| Formula | Symmetry | Case | Functional | Result |
|---|---|---|---|---|
| Ag2GaSe2S | Cc | - | r2SCAN | Ag 4d projected DOS at the Fermi level (states/eV per Ag atom) 0.45; Ga 4s projected DOS at the Fermi level (states/eV per Ga atom) 0.007; Ga 4p projected DOS at the Fermi level (states/eV per Ga atom) 0.040; Se 4p projected DOS at the Fermi level (states/eV per Se atom) 0.87; S 3p projected DOS at the Fermi level (states/eV per S atom) 0.84 |
| CaSnO3 (calcium tin oxide) | No. 167 | tin-119 Mössbauer spectra | r2SCAN | Sn Mössbauer isomer shift with respect to CaSnO3 or SnO2 0.02 mm/s; tin quadrupole splitting Δ -0.16 mm/s; EFG Vzz (Sn) 1.95 ×10²¹ V/m²; EFG asymmetry parameter η at the Sn site 0.00 |
| RbClF6 | No. 148 | - | r2SCAN | shortest Cl–F distance 1.80 Å; shortest Rb–F distance 2.98 Å |
| MgZr2Ir9 intermetallic | No. 123 | - | r2SCAN | ρλ product along the least favorable axis 15.9 ×10⁻¹⁶ Ω m² |
| Y2Zn5In intermetallic | No. 63 | - | r2SCAN | ε″ (interband, 3 eV) 13; ε″ (interband, 5 eV) 7.3 |
| Hf4GePN2 | P-6m2 | - | r2SCAN | ε″ (interband, 3 eV) 17; ε″ (interband, 5 eV) 7.1 |
| InCrF3 (indium chromium fluoride) | No. 12 | - | HSE06 | computed band-gap energy 1.52 eV |
| YNi12B6 (yttrium nickel boride) | No. 36 | - | r2SCAN | EFG Vzz (Y) 2.57 ×10²¹ V/m²; EFG asymmetry parameter η at the Y site 0.98 |
| Li6CoO4 | P42/nmc | - | r2SCAN+U | ⟨V_Bader⟩(Li) 2.9 Å3; ⟨V_Bader⟩(Co) 11.9 Å3; ⟨V_Bader⟩(O) 17.1 Å3 |
| ZnCr2VO6 (zinc chromium vanadium oxide) | No. 1 | - | r2SCAN+U | ⟨V_Bader⟩(Zn) 9.0 Å3; ⟨V_Bader⟩(Cr) 7.7 Å3; ⟨V_Bader⟩(V) 7.0 Å3; ⟨V_Bader⟩(O) 11.3 Å3 |
| La2CaGeN | No. 123 | - | r2SCAN | magnitude of the La quadrupole coupling constant 145 MHz; highest La NQR frequency 31.2 MHz; EFG Vzz (Ge) -2.89 ×10²¹ V/m²; EFG asymmetry parameter η at the Ge site 0.00; magnitude of the Ge quadrupole coupling constant 13.7 MHz; highest Ge NQR frequency 2.28 MHz |
| Mn2VO4 (manganese vanadium oxide) | No. 1 | - | r2SCAN+U | mean Bader charge on manganese atoms 1.57 e; mean Bader charge on vanadium atoms 2.11 e; mean Bader charge on oxygen atoms -1.31 e |
| Sc3HfAs4 | Cmmm | - | r2SCAN | Re(ε) at 633 nm 9.7; Im(ε) at 633 nm 10 |
| InVO5P | No. 2 | - | r2SCAN+U | electron occupation of the 3p subshell per phosphorus atom 1.0; centre of gravity of the occupied P 3p states with respect to the top of the valence band -7.07 eV; electron occupation of the 2p subshell per oxygen atom 5.0; centre of gravity of the occupied O 2p states with respect to the top of the valence band -4.57 eV |
| NaBiTe2 (sodium bismuth telluride) | No. 166 | - | r2SCAN+rVV10 shifted to the HSE06 gap | n(0) 3.60; optical permittivity ε_opt 12.9; optical constant n at 589 nm 5.17; long-wavelength Δn 0.370; double refraction for 589 nm light 1.427; direct-transition absorption onset at α = 1 × 10⁴ cm⁻¹ 1.94 eV |
| NbVMo intermetallic | No. 74 | - | r2SCAN | electron occupation of the 4d subshell per niobium atom 4.1; EF-referenced center of mass of the occupied Nb 4d partial DOS -1.95 eV; electron occupation of the 3d subshell per vanadium atom 3.9; EF-referenced center of mass of the occupied V 3d partial DOS -1.70 eV; electron occupation of the 4d subshell per molybdenum atom 5.3; EF-referenced center of mass of the occupied Mo 4d partial DOS -2.50 eV |
| AuNb4C2O | No. 187 | - | r2SCAN | electron occupation of the 2p subshell per oxygen atom 4.9; EF-referenced center of mass of the occupied O 2p partial DOS -6.63 eV |
| Sr8InGa2 intermetallic | No. 44 | - | r2SCAN | mean Bader charge on strontium atoms 1.08 e; mean Bader charge on indium atoms -2.91 e; mean Bader charge on gallium atoms -2.88 e |
| Fe3Co3Ge2 | Pmmm | - | r2SCAN | ε″ (interband, 0.5 eV) 52; ε″ (interband, 0.75 eV) 47; ε″ (interband, 1 eV) 33; ε″ (interband, 1.25 eV) 25; ε″ (interband, 1.5 eV) 27; ε″ (interband, 2 eV) 24 |
| CsKNpCl6 (cesium potassium neptunium chloride) | No. 163 | - | r2SCAN+U | centre of gravity of the occupied Np 5f states with respect to the top of the valence band -0.80 eV; electron occupation of the 3p subshell per chlorine atom 5.5; centre of gravity of the occupied Cl 3p states with respect to the top of the valence band -1.50 eV |
| C15H11FO | No. 2 | - | r2SCAN+rVV10 shifted to the HSE06 gap | n(589 nm) at 19° from the b axis 1.58; RI at 589 nm (vibration direction 17° from a) 1.94; 589 nm refractive index for polarization 26° off the c-axis 2.37 |
| BaRh2Ga5 | Immm | - | r2SCAN | stiffness coefficient c11 106 GPa; stiffness coefficient c12 44.5 GPa; stiffness coefficient c13 4.1 GPa; stiffness coefficient c22 113 GPa; stiffness coefficient c23 27.4 GPa; stiffness coefficient c33 65.9 GPa |
| RbGe2VCl8 | No. 2 | - | r2SCAN+U+rVV10 | μ_0M_s 0.075 T |
| MnV2O6 (manganese vanadium oxide) | No. 12 | - | r2SCAN+U | m* of holes at 20° from the c-axis 5.8 mₑ; mh* along b 6.8 mₑ; hole effective mass along a direction 8° from [101] 11 mₑ |